| crystal | space group | theory | volume per atom [Å³/atom] |
|---|---|---|---|
| monoclinic C6H14N8O4 | P21/c | r²SCAN+rVV10 | 8 |